First-principles data

Task: estimate the DD-r²SCAN + one-dimensional multiphonon theory with HSE06 coupling result for C on Al's site next to a vacancy of O in alpha-Al2O3 in R-3c (net spin 0 μB at charge +1 and 1 μB at charge 0, in a metastable form at charge +1) (remark: it has rearranged away from the named sites; one charge is never the lowest (negative U); such values missed their lab check badly, and real capture can be far faster).
Answer: direct non-radiative multiphonon capture cross-section for holes at 300 K, defect initially in charge state 0 1.4e-24 cm²

Q: What does r²SCAN + one-dimensional multiphonon theory with HSE06 coupling give for P on the N site paired with a F interstitial (P(N)–F(i)) in wurtzite gallium nitride (net spin 1 μB at charge 0 and 0 μB at charge -1) (remark: one charge is never the lowest (negative U); from an extrapolated curve; near or past the s-wave limit, so it only shows fast capture; such values missed their lab check badly, and real capture can be far faster)?
A: The direct non-radiative multiphonon capture cross-section for holes at 300 K, defect initially in charge state -1 is 3.3e-13 cm².

Task: estimate the HISS + one-dimensional multiphonon theory with HSE06 coupling result for Zn on the Si site (Zn(Si)) in 4H-silicon carbide in No. 186 (on the hexagonal site of Si, net spin 2 μB at charge 0 and 1 μB at charge -1, in a metastable form at charge 0 and -1) (remark: the spin is unsure; from an extrapolated curve; other routes probably dominate; such values missed their lab check badly, and real capture can be far faster).
Answer: direct non-radiative multiphonon capture cross-section for holes at 300 K, defect initially in charge state -1 2.1e-15 cm²

Q: What does DD-r²SCAN + one-dimensional multiphonon theory with HSE06 coupling give for Pd on the Zr site (Pd(Zr)) in monoclinic zirconia (net spin 0 μB at charge 0 and 1 μB at charge -1) (remark: from an extrapolated curve; such values missed their lab check badly, and real capture can be far faster)?
A: The direct nonradiative multiphonon electron capture cross section at T = 300 K, initial charge state 0 is 2.1e-23 cm².

Q: What does HSE06 + one-dimensional multiphonon theory give for Ni on the Mg site (Ni(Mg)) in cubic magnesium oxide in No. 225 (net spin 0 μB at charge +2 and 1 μB at charge +1) (remark: other routes probably dominate; depends on where the coupling is taken; such values missed their lab check badly, and real capture can be far faster)?
A: The direct non-radiative multiphonon capture cross-section for holes at 300 K, defect initially in charge state +1 is 2e-23 cm², the direct non-radiative multiphonon capture cross-section for holes at 150 K, defect initially in charge state +1 is 1.7e-24 cm², the direct non-radiative multiphonon capture cross-section for holes at 450 K, defect initially in charge state +1 is 8.2e-23 cm², the hole trapping coefficient at 300 K via direct multiphonon emission, trap charge state +1 prior to capture is 1.6e-16 cm³/s and the thermal activation energy of σp near 300 K, hole capture by the defect in charge state +1 is 0.09 eV.

Task: estimate the HSE06 + one-dimensional multiphonon theory result for Au on the Ti site (Au(Ti)) in rutile titanium dioxide (net spin 1 μB at charge -2 and 0 μB at charge -3, in a metastable form at charge -2) (remark: depends on the cell's size; a lower state was found; such values missed their lab check badly, and real capture can be far faster).
Answer: direct nonradiative multiphonon electron capture cross section at T = 300 K, initial charge state -2 9.9e-16 cm², direct nonradiative multiphonon electron capture cross section at T = 150 K, initial charge state -2 1.2e-15 cm², direct nonradiative multiphonon electron capture cross section at T = 450 K, initial charge state -2 8.9e-16 cm², Cn (300 K, direct multiphonon capture, defect charge q = -2 before capture) 1.2e-08 cm³/s and Ea of the electron capture cross section around 300 K, defect initially in charge state -2 -0.01 eV

Q: What does DD-r²SCAN + one-dimensional multiphonon theory with HSE06 coupling give for Mo on the Ga site (Mo(Ga)) in β-gallium oxide (on the Ga site with 4 O neighbours at a mean 1.84 Å, net spin 0 μB at charge +3 and 1 μB at charge +2, in a metastable form at charge +2) (remark: other routes probably dominate; such values missed their lab check badly, and real capture can be far faster)?
A: The direct nonradiative multiphonon electron capture cross section at T = 300 K, initial charge state +3 is 5.9e-22 cm².

Task: estimate the DD-r²SCAN + one-dimensional multiphonon theory with HSE06 coupling result for Se on O's site in bixbyite In2O3 in Ia-3 (net spin 1 μB at charge +1 and 0 μB at charge 0) (remark: one charge is never the lowest (negative U); other routes probably dominate; such values missed their lab check badly, and real capture can be far faster).
Answer: direct nonradiative multiphonon electron capture cross section at T = 300 K, initial charge state +1 2.6e-15 cm²

Q: What does r²SCAN + one-dimensional multiphonon theory with HSE06 coupling give for C on Si's site next to Ti on Si's site in beta-Si3N4 in P63/m (net spin 1 μB at charge +1 and 0 μB at charge 0, in a metastable form at charge 0) (remark: from an extrapolated curve; such values missed their lab check badly, and real capture can be far faster)?
A: The direct non-radiative multiphonon capture cross-section for holes at 300 K, defect initially in charge state 0 is 9.1e-15 cm².

Q: What does HSE06 + one-dimensional multiphonon theory give for Ti on the B site (Ti(B)) in cubic boron nitride (net spin 1 μB at charge 0 and 2 μB at charge -1) (remark: such values missed their lab check badly, and real capture can be far faster)?
A: The direct nonradiative multiphonon electron capture cross section at T = 300 K, initial charge state 0 is 9.3e-18 cm², the direct nonradiative multiphonon electron capture cross section at T = 150 K, initial charge state 0 is 1.3e-17 cm², the direct nonradiative multiphonon electron capture cross section at T = 450 K, initial charge state 0 is 7.3e-18 cm², the Cn (300 K, direct multiphonon capture, defect charge q = 0 before capture) is 1.7e-10 cm³/s and the Ea of the electron capture cross section around 300 K, defect initially in charge state 0 is -0.01 eV.

Q: What does DD-r²SCAN + one-dimensional multiphonon theory with HSE06 coupling give for N on the O site paired with N on the O site (N(O)–N(O)) in monoclinic hafnium oxide in No. 14 (on the O site with 3 Hf neighbours at a mean 2.08 Å and the O site with 3 Hf neighbours at a mean 2.08 Å, net spin 0 μB at charge 0 and 1 μB at charge -1, in a metastable form at charge -1) (remark: it has rearranged away from the named sites; one charge is never the lowest (negative U); such values missed their lab check badly, and real capture can be far faster)?
A: The direct nonradiative multiphonon electron capture cross section at T = 300 K, initial charge state 0 is 2.2e-15 cm².

Task: estimate the DD-r²SCAN + one-dimensional multiphonon theory with HSE06 coupling result for substitutional S paired with substitutional Sn (S(Ge)–Sn(Ge)) in diamond-cubic germanium in No. 227 (net spin 1 μB at charge +1 and 0 μB at charge 0) (remark: it has rearranged away from the named sites; one vibration describes it poorly; such values missed their lab check badly, and real capture can be far faster).
Answer: direct non-radiative multiphonon capture cross-section for holes at 300 K, defect initially in charge state 0 9.8e-15 cm²

Q: What does r²SCAN + one-dimensional multiphonon theory with HSE06 coupling give for Sb on the Si site paired with a vacancy on the Si sublattice (Sb(Si)–V(Si)) in zinc blende Si0.5Ge0.5 (an ordered alloy, net spin 1 μB at charge 0 and 2 μB at charge -1) (remark: the same atoms are lower as another defect; the spin is unsure; from an extrapolated curve; other routes probably dominate; such values missed their lab check badly, and real capture can be far faster)?
A: The direct nonradiative multiphonon electron capture cross section at T = 300 K, initial charge state 0 is 4.6e-21 cm² and the direct non-radiative multiphonon capture cross-section for holes at 300 K, defect initially in charge state -1 is 3.6e-24 cm².

Task: estimate the HISS + one-dimensional multiphonon theory with HSE06 coupling result for O on the N site paired with a H interstitial (O(N)–H(i)) in wurtzite aluminum nitride in No. 186 (net spin 1 μB at charge +1 and 0 μB at charge 0) (remark: one charge is never the lowest (negative U); other routes probably dominate; such values missed their lab check badly, and real capture can be far faster).
Answer: direct nonradiative multiphonon electron capture cross section at T = 300 K, initial charge state +1 4.8e-23 cm²

Q: What does HSE06 + one-dimensional multiphonon theory give for Se on the As site paired with a H interstitial (Se(As)–H(i)) in zinc blende gallium arsenide in No. 216 (net spin 0 μB at charge +2 and 1 μB at charge +1, in a metastable form at charge +1) (remark: one charge is never the lowest (negative U); the pair isn't bound at some charges; such values missed their lab check badly, and real capture can be far faster)?
A: The direct non-radiative multiphonon capture cross-section for holes at 300 K, defect initially in charge state +1 is 2.6e-20 cm², the direct non-radiative multiphonon capture cross-section for holes at 150 K, defect initially in charge state +1 is 1.5e-22 cm², the direct non-radiative multiphonon capture cross-section for holes at 450 K, defect initially in charge state +1 is 3.6e-19 cm², the hole trapping coefficient at 300 K via direct multiphonon emission, trap charge state +1 prior to capture is 4e-13 cm³/s and the thermal activation energy of σp near 300 K, hole capture by the defect in charge state +1 is 0.18 eV.

Q: What does DD-r²SCAN + one-dimensional multiphonon theory with HSE06 coupling give for Al on the Hf site (Al(Hf)) in ordered Hf0.5Zr0.5O2 in No. 7 (net spin 1 μB at charge 0 and 0 μB at charge -1) (remark: the same atoms are lower as another defect; the carrier changes its orbital on the way; the host also self-traps holes; from an extrapolated curve; near or past the s-wave limit, so it only shows fast capture; such values missed their lab check badly, and real capture can be far faster)?
A: The direct non-radiative multiphonon capture cross-section for holes at 300 K, defect initially in charge state -1 is 3.3e-13 cm².

Q: What does HSE06 + one-dimensional multiphonon theory give for substitutional Au paired with substitutional Sn (Au(Si)–Sn(Si)) in diamond cubic silicon in No. 227 (net spin 2 μB at charge +1 and 1 μB at charge 0) (remark: the spin is unsure; from an extrapolated curve; such values missed their lab check badly, and real capture can be far faster)?
A: The direct non-radiative multiphonon capture cross-section for holes at 300 K, defect initially in charge state 0 is 6.9e-15 cm², the direct non-radiative multiphonon capture cross-section for holes at 150 K, defect initially in charge state 0 is 2.8e-15 cm², the direct non-radiative multiphonon capture cross-section for holes at 450 K, defect initially in charge state 0 is 9.1e-15 cm², the hole trapping coefficient at 300 K via direct multiphonon emission, trap charge state 0 prior to capture is 1.1e-07 cm³/s and the thermal activation energy of σp near 300 K, hole capture by the defect in charge state 0 is 0.02 eV.

Q: What does HSE06 + one-dimensional multiphonon theory give for F on O's site next to interstitial F in InGaZnO4 in P2/m (with its cations ordered, on the O site with 2 Ga + 2 Zn neighbours at a mean 1.99 Å, net spin 1 μB at charge +1 and 0 μB at charge 0) (remark: other routes probably dominate; such values missed their lab check badly, and real capture can be far faster)?
A: The direct nonradiative multiphonon electron capture cross section at T = 300 K, initial charge state +1 is 2.6e-17 cm², the direct nonradiative multiphonon electron capture cross section at T = 150 K, initial charge state +1 is 8.3e-18 cm², the direct nonradiative multiphonon electron capture cross section at T = 450 K, initial charge state +1 is 4.7e-17 cm², the Cn (300 K, direct multiphonon capture, defect charge q = +1 before capture) is 6e-10 cm³/s and the Ea of the electron capture cross section around 300 K, defect initially in charge state +1 is 0.04 eV.

Task: estimate the r²SCAN + one-dimensional multiphonon theory with HSE06 coupling result for Zr on the Si site paired with a H interstitial (Zr(Si)–H(i)) in low quartz (silica) (net spin 0 μB at charge +1 and 1 μB at charge 0) (remark: one charge is never the lowest (negative U); from an extrapolated curve; near or past the s-wave limit, so it only shows fast capture; depends on where the coupling is taken; such values missed their lab check badly, and real capture can be far faster).
Answer: direct nonradiative multiphonon electron capture cross section at T = 300 K, initial charge state +1 1.4e-13 cm²

Task: estimate the HSE06 + one-dimensional multiphonon theory result for Cr on Al's site in rhombohedral LaAlO3 in R-3c (net spin 2 μB at charge +1 and 3 μB at charge 0) (remark: depends on where the coupling is taken; such values missed their lab check badly, and real capture can be far faster).
Answer: direct non-radiative multiphonon capture cross-section for holes at 300 K, defect initially in charge state 0 2e-16 cm², direct non-radiative multiphonon capture cross-section for holes at 150 K, defect initially in charge state 0 2.2e-16 cm², direct non-radiative multiphonon capture cross-section for holes at 450 K, defect initially in charge state 0 2.1e-16 cm², hole trapping coefficient at 300 K via direct multiphonon emission, trap charge state 0 prior to capture 1.4e-09 cm³/s and thermal activation energy of σp near 300 K, hole capture by the defect in charge state 0 0.00 eV

Q: What does r²SCAN + one-dimensional multiphonon theory with HSE06 coupling give for Au on the Sn site (Au(Sn)) in cassiterite (tin dioxide) (net spin 0 μB at charge +1 and 1 μB at charge 0) (remark: the carrier changes its orbital on the way; from an extrapolated curve; such values missed their lab check badly, and real capture can be far faster)?
A: The direct nonradiative multiphonon electron capture cross section at T = 300 K, initial charge state +1 is 4.1e-15 cm².

Q: What does DD-r²SCAN + one-dimensional multiphonon theory with HSE06 coupling give for P on the Se site (P(Se)) in zinc blende ZnSe (net spin 1 μB at charge 0 and 0 μB at charge -1) (remark: from an extrapolated curve; near or past the s-wave limit, so it only shows fast capture; such values missed their lab check badly, and real capture can be far faster)?
A: The direct non-radiative multiphonon capture cross-section for holes at 300 K, defect initially in charge state -1 is 6.6e-14 cm².

Q: What does HSE06 + one-dimensional multiphonon theory give for Ag on the Ga site (Ag(Ga)) in 3C-gallium phosphide (net spin 1 μB at charge -1 and 0 μB at charge -2) (remark: from an extrapolated curve; other routes probably dominate; such values missed their lab check badly, and real capture can be far faster)?
A: The direct non-radiative multiphonon capture cross-section for holes at 300 K, defect initially in charge state -2 is 1.1e-22 cm², the direct non-radiative multiphonon capture cross-section for holes at 150 K, defect initially in charge state -2 is 1.1e-24 cm², the direct non-radiative multiphonon capture cross-section for holes at 450 K, defect initially in charge state -2 is 4.9e-21 cm², the hole trapping coefficient at 300 K via direct multiphonon emission, trap charge state -2 prior to capture is 1.5e-15 cm³/s and the thermal activation energy of σp near 300 K, hole capture by the defect in charge state -2 is 0.23 eV.

Task: estimate the DD-r²SCAN + one-dimensional multiphonon theory with HSE06 coupling result for P on Si's site in Si2N2O in Cmc21 (net spin 0 μB at charge +1 and 1 μB at charge 0) (remark: one charge is never the lowest (negative U); the carrier changes its orbital on the way; from an extrapolated curve; other routes probably dominate; such values missed their lab check badly, and real capture can be far faster).
Answer: direct nonradiative multiphonon electron capture cross section at T = 300 K, initial charge state +1 7.5e-14 cm²